Q: What does optB88-vdW//r2SCAN+rVV10 give for the reaction O-H* + Si2H6 → O-SiH2(SiH3)* + H2 on amorphous SiO2 with a methylated surface, used as a model of SiOCH, having 2.8 Si-CH3 and 1.4 OH per square nanometer (supercell area of 1.45 nm²) (remark: r2SCAN+rVV10 missed its lab check on barriers; one patch of a glass that a learned potential made; the slab may have a lower form)?
A: The surface reaction barrier starting from the adsorbed state is 1.66 eV and the TS energy relative to separated reactants is 1.06 eV.

Task: estimate the HSE06 result for Cu on Hf's site in HfZrO4 in Pc (polar orthorhombic phase, Hf and Zr in alternate (001) planes, charge +2, spin 3/2, about C1 symmetry, nucleus: O with 2 Hf at 2.08 to 2.16 Å, 1 Zr at 2.24 Å and 1 O at 2.31 Å, 5.03 Å from the atom with the most spin) (remark: a lower, rearranged state exists).
Answer: l = 1 component of the spin population in the atom's PAW sphere 0.232 electrons

Q: What does PBEsol on r2SCAN geometries give for the intrinsic stacking fault on (111) in AlAs in F-43m?
A: The planar fault energy is 18.4 mJ/m².

Q: What does ωB97X-D3(BJ) give for gaseous n-C3F7 (name: heptafluoropropyl radical)?
A: The minimum Hirshfeld spin population on any C atom is 0.03 and the maximum Hirshfeld spin population ρ_s(C) is 0.65.

Q: What does ωB97M-V/SMD//B3LYP-D4 with no outer waters and a literature proton hydration energy give for the reaction [In(C2O4)(H2O)4]⁺(aq) ⇌ [In(C2O4)(OH)(H2O)3](aq) + H⁺(aq) (ligand, in any protonation state: oxalate) (remark: this method missed its lab check; the method's mean absolute error on like measurements is 4.1 log units)?
A: The dissociation constant (pKa, 25 °C) is -0.5 and the ΔG°_rxn(25 °C) is -3.0 kJ mol⁻¹.

Q: What does detailed balance with unit sticking on rev-vdW-DF2 give for the CH4 adsorbate on the Si termination of hexagonal MoSi2(10-11) (remark: this method missed its lab check on binding energies)?
A: The log10(k_d/s⁻¹) for desorption at 200 °C is 11.2, the log10(k_d/s⁻¹) for desorption at 300 °C is 11.3 and the log10(k_d/s⁻¹) for desorption at 400 °C is 11.4.

Task: estimate the LAK on r2SCAN geometries result for an O atom (bonded to 3 Ga; to 1 In and 3 Ga without the defect; 2.77 Å from the defect) at an O vacancy holding one H (charge -1; as H on metal; the missing O was bonded to 1 In and 3 Ga; nearest metals In at 2.0 Å, Ga at 2.1 Å, Ga at 2.2 Å, Ga at 2.4 Å and Ga at 3.2 Å) in amorphous In-Ga-O with In:Ga = 1:2 (remark: such values missed their lab check; a learned potential made the glass; metals trap two of the electrons, and in HSE06 such forms are almost never as stable as charge +1).
Answer: ¹⁷O quadrupole coupling constant (C_Q) 3.42 MHz

Q: What does transition-state theory with Eckart tunneling on r2SCAN-D4//ωB97X-D3(BJ) give for the gas-phase reaction Ru(dmbd)(CO)2 + Si(OH)(NH2)3 → RuH(OSi(NH2)3)(dmbd)(CO)2 (second reactant: a molecular model of a silanol on nitride; surface modeled: silicon nitride; dmbd: 2,3-dimethylbutadiene) (remark: not checked against measurements; part of the path wasn't followed, so the barrier may be higher)?
A: The log₁₀[k_∞(100 °C)/(cm³ molec⁻¹ s⁻¹)] is -26.7, the log₁₀[k_∞(200 °C)/(cm³ molec⁻¹ s⁻¹)] is -24.7, the log₁₀[k_∞(300 °C)/(cm³ molec⁻¹ s⁻¹)] is -23.3 and the log₁₀[k_∞(400 °C)/(cm³ molec⁻¹ s⁻¹)] is -22.3.

Task: estimate the r2SCAN+rVV10 result for V_O near the SiO2/Si(001) interface (0.0 Å into the Si from interface 1, total charge 0, reaction: Si-Si + H2 → Si-H + H-Si) (remark: one path at one site in one model; the products have a lower arrangement; not checked against measurements).
Answer: final-state energy relative to the isolated neutral site and gas-phase H2 0.60 eV

Task: estimate the HSE06 result for a Mo_Mg center in MgAl2O4 spinel (remark: less sure for a partly filled d or f shell; the host's gap may be too narrow).
Answer: ε(+4/+3) − E_v 1.15 eV, E_c − ε(+4/+3) 6.03 eV, ε(+3/+2) − E_v 1.59 eV, E_c − ε(+3/+2) 5.59 eV, ε(+2/+1) − E_v 3.98 eV and E_c − ε(+2/+1) 3.20 eV

Task: estimate the a collision-limit estimate on CCSD(T)//PBE0-D3(BJ) result for the gas-phase reaction TaCl3(NH2)2 → TaCl3(NH2) + NH2 (remark: not checked against measurements).
Answer: upper-limit estimate of log10(k_∞ / s⁻¹) at T = 200 °C -20.2, upper-limit estimate of log10(k_∞ / s⁻¹) at T = 300 °C -13.4 and upper-limit estimate of log10(k_∞ / s⁻¹) at T = 400 °C -8.6

Q: What does r2SCAN ΔSCF on r2SCAN+rVV10 geometries give for a Cl atom (bonded to Si, and to Zn of the surface; accepting an H bond from O) of intact adsorbed SiCl4 on amorphous InGaZnO4 surface at a coverage of 6.9 OH per nm² (adsorbed at a surface density of 0.86 × 10¹⁴ per cm²) (remark: not checked against measurements; one small patch, and a learned potential made the glass; the surface is metastable, as it has a lower form; at best metastable, as a reacted form is lower)?
A: The ΔE_B(Cl 2p3/2) relative to Si-bonded Cl in SiCl4 gas is -3.17 eV, the Cl 2p3/2 binding-energy shift excluding final-state relaxation, relative to Cl bound to Si in gaseous SiCl4 is -1.47 eV and the Cl 2p3/2 BE shift due to final-state effects, referenced to Cl bound to Si in SiCl4 vapor is -1.70 eV.